Calculated properties

CCSD(T)//ωB97X-D3(BJ) run on the gas-phase protolysis HfI4 + HBr → HfBrI3 + HI (remark: the same calculation in ωB97M-V missed its lab check on transition metals' reaction enthalpies) finished: ΔH_rxn at 298 K = -11.3 kJ/mol
ωB97M-V//ωB97X-D3(BJ) run on gas-phase ligand exchange ScCp2Cl + SiH3N(CH3)2 → Sc(N(CH3)2)Cp2 + SiH3Cl (remark: not checked against measurements) finished: ΔH_rxn at 298 K = 90.4 kJ/mol, ΔG_r at 1 bar and 100 °C = 105.2 kJ/mol, ΔG_r at 1 bar and 200 °C = 109.0 kJ/mol, ΔG_r at 1 bar and 300 °C = 112.8 kJ/mol, ΔG_r at 1 bar and 400 °C = 116.4 kJ/mol
PBE0-D3(BJ)//ωB97X-D3(BJ) run on Ta(NH₂)₂Cl₃ + NH₃ → Ta(NH₂)₃Cl₂ + HCl (gas-phase protonolysis) (remark: the same calculation in ωB97M-V missed its lab check on transition metals' reaction enthalpies) finished: ΔH_rxn at 298 K = 58.1 kJ/mol
ωB97M-V//ωB97X-D3(BJ) run on the gas-phase ligand exchange RhF6 + SiH(CH3)3 → RhHF5 + SiF(CH3)3 (remark: not checked against measurements; a species has a lower, rearranged form) finished: ΔH_rxn at 298 K = -229.0 kJ/mol, ΔG_r at 1 bar and 100 °C = -244.6 kJ/mol, ΔG_r at 1 bar and 200 °C = -248.5 kJ/mol, ΔG_r at 1 bar and 300 °C = -252.3 kJ/mol, ΔG_r at 1 bar and 400 °C = -256.1 kJ/mol
PW6B95-D3(BJ)//ωB97X-D3(BJ) run on the gas-phase protolysis Sn(N(CH3)2)4 + HCl → Sn(N(CH3)2)3Cl + HN(CH3)2 finished: ΔH_rxn at 298 K = -101.3 kJ/mol
ωB97M-V//ωB97X-D3(BJ) run on Ta(CH₃O)₅ + N₂H₄ → Ta(NH₂NH)(CH₃O)₄ + CH₃OH (gas-phase protonolysis) (remark: this method missed its lab check on transition metals' reaction enthalpies) finished: ΔH_rxn at 298 K = 32.3 kJ/mol, ΔG_r at 1 bar and 100 °C = 39.7 kJ/mol, ΔG_r at 1 bar and 200 °C = 40.9 kJ/mol, ΔG_r at 1 bar and 300 °C = 41.9 kJ/mol, ΔG_r at 1 bar and 400 °C = 42.7 kJ/mol
ωB97M-V//ωB97X-D3(BJ) run on gas-phase protolysis NbCp(CO)4 + HCOOH → Nb(HCOO)(CO)4 + CpH (remark: this method missed its lab check on transition metals' reaction enthalpies) finished: ΔH_rxn at 298 K = 93.5 kJ/mol, ΔG_r at 1 bar and 100 °C = 91.6 kJ/mol, ΔG_r at 1 bar and 200 °C = 91.0 kJ/mol, ΔG_r at 1 bar and 300 °C = 90.4 kJ/mol, ΔG_r at 1 bar and 400 °C = 89.7 kJ/mol
PBE0-D3(BJ)//ωB97X-D3(BJ) run on gas-phase protolysis NbH3Cp2 + HCl → NbH3CpCl + CpH (remark: the same calculation in ωB97M-V missed its lab check on transition metals' reaction enthalpies) finished: ΔH_rxn at 298 K = 84.2 kJ/mol
PW6B95-D3(BJ)//ωB97X-D3(BJ) run on gas-phase ligand exchange Mo((CH3)3CN)2(N(CH3)2)2 + BH3 → MoH((CH3)3CN)2(N(CH3)2) + BH2N(CH3)2 (remark: not checked against measurements) finished: ΔH_rxn at 298 K = -115.8 kJ/mol
PW6B95-D3(BJ)//ωB97X-D3(BJ) run on the gas-phase protolysis SiCl2(NH2)2 + NH3 → SiCl(NH2)3 + HCl finished: ΔH_rxn at 298 K = 35.1 kJ/mol
PW6B95-D3(BJ)//ωB97X-D3(BJ) run on the gas-phase protolysis MoO2F2 + (CH3)3CNH2 → MoO2((CH3)3CNH)F + HF (remark: the same calculation in ωB97M-V missed its lab check on transition metals' reaction enthalpies) finished: ΔH_rxn at 298 K = 15.6 kJ/mol
PW6B95-D3(BJ)//ωB97X-D3(BJ) run on AlF₂I + HI → AlFI₂ + HF (gas-phase protonolysis) finished: ΔH_rxn at 298 K = 33.6 kJ/mol
PBE0-D3(BJ)//ωB97X-D3(BJ) run on gas-phase protolysis Cu(P(CH3)3)(acac) + CH3OH → Cu(P(CH3)3)(CH3O) + Hacac, Hacac: acetylacetone (enol), acac: acetylacetonate (remark: the same calculation in ωB97M-V missed its lab check on transition metals' reaction enthalpies) finished: ΔH_rxn at 298 K = 78.7 kJ/mol
PBE0-D3(BJ)//ωB97X-D3(BJ) run on abstraction W(CH₃)₆(g) + Cl(g) → W(CH₂)(CH₃)₅(g) + HCl(g) (remark: the same calculation in ωB97M-V missed its lab check on transition metals' reaction enthalpies; a species has a lower, rearranged form) finished: ΔH_rxn at 298 K = -31.8 kJ/mol
PW6B95-D3(BJ)//ωB97X-D3(BJ) run on oxidative addition reaction Co(CO)₃ + HBr → CoHBr(CO)₃ in the gas phase (remark: the same calculation in ωB97M-V missed its lab check on transition metals' reaction enthalpies; the path may end in a higher isomer of the product) finished: ΔH_rxn at 298 K = -78.9 kJ/mol
r2SCAN-D4//ωB97X-D3(BJ) run on gas-phase ligand-exchange reaction MoOCl₃ + SiH₂Cl₂ → MoH(O)Cl₂ + SiHCl₃ (remark: not checked against measurements) finished: ΔH_rxn at 298 K = 2.1 kJ/mol